Compound; System; Method; Remark; Result
(Be + Sb)-doped rutile TiO2 (16-f.u. cell, Ti sites substituted with 1 Be and 2 Sb); lowest arrangement found, stress-free, space group P1; PBEsol; "not checked against measurements; the rutile cell is partly reconstructed; the rutile cell can't hold a distortion that may lower it"; "wavenumber of the lowest-lying optic mode at the Brillouin-zone centre (48-atom cell, no LO–TO splitting) 61 cm⁻¹; frequency of the hardest optical Γ mode in the 48-atom cell with no LO-TO correction 859 cm⁻¹"
anatase TiO2 with 1 La for Ti and 1 Cl for O in 16 formula units; lowest arrangement found, stress-free, space group P1; PBEsol; not checked against measurements; "wavenumber of the lowest-lying optic mode at the Brillouin-zone centre (48-atom cell, no LO–TO splitting) 36 cm⁻¹; frequency of the hardest optical Γ mode in the 48-atom cell with no LO-TO correction 928 cm⁻¹"
rutile TiO2 with 1 Pb for Ti and 2 Ta for Ti in 16 formula units; lowest arrangement found, stress-free, space group P1; PBEsol; "not checked against measurements; the rutile cell can't hold a distortion that may lower it"; "wavenumber of the lowest-lying optic mode at the Brillouin-zone centre (48-atom cell, no LO–TO splitting) 38 cm⁻¹; frequency of the hardest optical Γ mode in the 48-atom cell with no LO-TO correction 830 cm⁻¹"
superlattice of alternating (111) layers of perovskite CaTiO3 and CaZrO3; 3 and 1 cation planes in turn, stress-free, space group P21/c; PBEsol; not checked against measurements; "wavenumber of the lowest-lying optic mode at the Brillouin-zone centre (40-atom cell, no LO–TO splitting) 86 cm⁻¹; frequency of the hardest optical Γ mode in the 40-atom cell with no LO-TO correction 796 cm⁻¹"
Al-substituted perovskite BaTiO3 (1 Al_Ti + 1 H_i per 8 f.u.); lowest arrangement found, stress-free, space group P1; PBEsol; not checked against measurements; "wavenumber of the lowest-lying optic mode at the Brillouin-zone centre (41-atom cell, no LO–TO splitting) 81 cm⁻¹; frequency of the hardest optical Γ mode in the 41-atom cell with no LO-TO correction 3388 cm⁻¹"